Calculated properties

Task: estimate the r²SCAN+SOC result for YBiS3 in No. 11.
Answer: undoped carriers of each sign (900 K) 1.6e+16 per cm³

Q: What does r²SCAN+SOC give for Ge3As2P in No. 12 (remark: The undoped crystal's own electrons and holes change the coefficient by 10 μV/K or more up to 10¹⁸ per cm³ at 600 K and up to 10¹⁹ at 900 K, and the second set's often at heavier doping and lower temperature too. Those values hang on the gap, and on giving electrons and holes the same relaxation time. r2SCAN usually makes a gap too narrow. HSE06 gives these bands a gap of 0.98 eV)?
A: The undoped carriers of each sign (600 K) is 9.7e+16 per cm³ and the undoped carriers of each sign (900 K) is 1.8e+18 per cm³.

Task: estimate the HSE06+SOC result for CaY2Te4 in No. 10.
Answer: undoped carriers of each sign (600 K) 4.3e+15 per cm³ and undoped carriers of each sign (900 K) 1.8e+17 per cm³

Task: estimate the HSE06+SOC result for CuIn2AsS2 in I-4m2.
Answer: undoped carriers of each sign (600 K) 4e+16 per cm³ and undoped carriers of each sign (900 K) 6.5e+17 per cm³

Q: What does HSE06+SOC give for SrCaZnAsP in No. 36?
A: The undoped carriers of each sign (900 K) is 7.7e+15 per cm³.

Q: What does HSE06+SOC give for ordered Hg0.8Cd0.2S in No. 156?
A: The undoped carriers of each sign (600 K) is 2.4e+16 per cm³ and the undoped carriers of each sign (900 K) is 3.9e+17 per cm³.

Q: What does HSE06+SOC give for Au3NbTe2Se2 in No. 35?
A: The undoped carriers of each sign (900 K) is 1.3e+16 per cm³.

Q: What does r²SCAN+SOC give for Al2SbAs in P-4m2 (remark: The undoped crystal's own electrons and holes change the coefficient by 10 μV/K or more up to 10¹⁸ per cm³ at 900 K, and the second set's often at heavier doping and lower temperature too. Those values hang on the gap, and on giving electrons and holes the same relaxation time. r2SCAN usually makes a gap too narrow. HSE06 gives these bands a gap of 1.14 eV)?
A: The undoped carriers of each sign (600 K) is 2.2e+15 per cm³ and the undoped carriers of each sign (900 K) is 9.7e+16 per cm³.

Task: estimate the r²SCAN+SOC result for ordered RuAs1.5P0.5 in No. 6 (remark: The undoped crystal's own electrons and holes change the coefficient by 10 μV/K or more up to 10¹⁸ per cm³ at 600 K and up to 10²⁰ at 900 K, and the second set's often at heavier doping and lower temperature too. Those values hang on the gap, and on giving electrons and holes the same relaxation time. r2SCAN usually makes a gap too narrow. HSE06 gives these bands a gap of 0.84 eV).
Answer: undoped carriers of each sign (300 K) 2.1e+15 per cm³, undoped carriers of each sign (600 K) 8.6e+17 per cm³ and undoped carriers of each sign (900 K) 1e+19 per cm³

Q: What does r²SCAN+SOC give for orthorhombic dicalcium germanide (remark: The undoped crystal's own electrons and holes change the coefficient by 10 μV/K or more up to 10¹⁸ per cm³ at 600 K and up to 10¹⁹ at 900 K, and the second set's often at heavier doping and lower temperature too. Those values, of which some even have their sign reversed, hang on the gap, and on giving electrons and holes the same relaxation time. r2SCAN usually makes a gap too narrow. HSE06 gives these bands a gap of 0.74 eV)?
A: The undoped carriers of each sign (300 K) is 1e+14 per cm³, the undoped carriers of each sign (600 K) is 1.1e+17 per cm³ and the undoped carriers of each sign (900 K) is 1.9e+18 per cm³.

Task: estimate the r²SCAN+SOC result for CuCd2GaSe4 in I-42m (remark: The undoped crystal's own electrons and holes change the coefficient by 10 μV/K or more up to 10¹⁸ per cm³ at 600 K and up to 10¹⁹ at 900 K, and the second set's often at heavier doping and lower temperature too. Those values, of which some even have their sign reversed, hang on the gap, and on giving electrons and holes the same relaxation time. r2SCAN usually makes a gap too narrow. HSE06 gives these bands a gap of 1.29 eV).
Answer: undoped carriers of each sign (300 K) 9.7e+13 per cm³, undoped carriers of each sign (600 K) 8e+16 per cm³ and undoped carriers of each sign (900 K) 1.1e+18 per cm³

Task: estimate the HSE06+SOC result for BeSiP2 in I-42d.
Answer: undoped carriers of each sign (900 K) 1.1e+15 per cm³